When an O atom (bonded to 3 Rh of the surface) of reacted H2O2 (split into O (on Rh) and H2O (on Rh)) on clean Rh(111) (coverage 1.01 per nm²) is calculated with PBEsol ΔSCF on r²SCAN+rVV10 geometries (remark: other products may be lower), the O 1s core-level binding energy relative to EF (calibrated against one experimental peak) is 530.37 eV.
When an O atom (in C2H2F3O2; bonded to C, and to Si of the surface) of reacted CF3COOH (turned into C2H2F3O2 (with H from the slab, on Si)) on Si0.5Ge0.5(100)-(2×1), with one H on each dimer atom (coverage 0.82 per nm²) is calculated with r²SCAN ΔSCF on r²SCAN+rVV10 geometries (remark: one random arrangement of the alloy; other products may be lower), the O 1s binding energy (referenced to the vacuum level of the adsorbate-free surface, calibrated to one measured line) is 536.87 eV.
We ran HSE06 ΔSCF on r²SCAN+rVV10 geometries on a surface O atom (bonded to H and Si, and to Zr of the adsorbate; level with the adsorbate-free surface's top heavy atom) beside the adsorbed product of the step O-Zr(NEtMe)3* + H2O → O-Zr(NEtMe)2(OH)* + HNEtMe (earlier: Zr(NEtMe)4 binds at O-H and loses NEtMe as HNEtMe) on α-cristobalite SiO2(101) with 4.9 single silanols per nm² (coverage 0.61 per nm²) (remark: its lab check passed, but had no case like this; the product may have lower forms) and found that its O 1s binding energy (referenced to the vacuum level of the adsorbate-free surface, calibrated to one measured line) is 538.96 eV and its ΔBE(O 1s) vs. the substrate peak is 1.01 eV.
When an O atom (bonded to C) of intact adsorbed CO on amorphous HfO2 with 6.7 OH groups/nm² (coverage 0.84 per nm²) is calculated with PBEsol ΔSCF on r²SCAN+rVV10 geometries (remark: its lab check passed, but had no case like this; one small patch, and a learned potential made the glass; less sure, as electrons probably drifted into a level that the hole pulls down), the O 1s binding energy (referenced to the vacuum level of the adsorbate-free surface, calibrated to one measured line) is 539.81 eV and the ΔBE(O 1s) vs. the substrate peak is 5.30 eV.
We ran PBEsol ΔSCF on r²SCAN+rVV10 geometries on a surface O atom (bonded to 2 H and 2 Al; donating an H bond to Cl, donating an H bond to O; level with the adsorbate-free surface's top heavy atom) beside intact adsorbed Si2Cl6 on surface-hydroxylated (0001) α-Al2O3 (areal density of bridging OH = 15.3 nm⁻²) (coverage 0.73 per nm²) (remark: its lab check passed, but had no case like this; partly dissociated, with a bond stretched by over 18%; a bond of the surface opens) and found that its O 1s binding energy (referenced to the vacuum level of the adsorbate-free surface, calibrated to one measured line) is 537.52 eV and its ΔBE(O 1s) vs. the substrate peak is 3.18 eV.
When an O atom (bonded to C, and to Al of the surface) of intact adsorbed CF3COOH on bare NiAl (110) substrate (coverage 1.08 per nm²) is calculated with RPBE ΔSCF on r²SCAN+rVV10 geometries (remark: its lab check passed, but had no case like this), the O 1s core-level binding energy relative to EF (calibrated against one experimental peak) is 530.79 eV.
We ran r²SCAN ΔSCF on r²SCAN+rVV10 geometries on an O atom (in CH3O3S; bonded to S, and to Si of the surface) of reacted MeSO3H (split into CH3O3S (on Si) and H (on N)) on amorphous Si3N4 with 4.3 NH2 and 4.3 NH per nm² (coverage 0.86 per nm²) (remark: its lab check passed, but had no case like this; one small patch, and a learned potential made the glass; the surface is metastable, as it has a lower form; other products may be lower) and found that its O 1s binding energy (referenced to the vacuum level of the adsorbate-free surface, calibrated to one measured line) is 537.39 eV.
We ran r²SCAN ΔSCF on r²SCAN+rVV10 geometries on a surface O atom (bonded to Ti and 4 Sr; 1.6 Å below the surface's top heavy atom; one of 4 alike) of hydroxylated tetragonal SrTiO3(001), SrO-ended, with 3.3 OH that bridge two Sr and 3.3 lattice OH per nm² (remark: its lab check passed, but had no case like this; the real surface's full reconstruction is left out; the surface is metastable, as it has a lower form) and found that its oxygen 1s ionisation energy referred to the vacuum level and calibrated against one measured line is 532.22 eV, its ΔBE(O 1s) vs. the substrate peak is -0.26 eV, its initial-state component of the O 1s binding energy shift with respect to the substrate line is -0.30 eV and its final-state term of ΔEB(O 1s) relative to the substrate peak is 0.04 eV.